Simulation summary

| Formula | Case | Functional | Closest Al···Al contact within the cluster [Å] | min. distance to a surface carbon atom [Å] | net Bader charge of the cluster [e] | net Hirshfeld spin moment of the cluster [μ_B] | Metal–support adhesion energy of the whole cluster, with the free cluster held in its adsorbed shape (positive if bound) [eV] |
|---|---|---|---|---|---|---|---|
| a 6-atom Al cluster on bare TaC(100) | lowest flat-lying form | r2SCAN+rVV10 | 2.86 | 2.02 | 3.63 | 0.0 | 12.12 |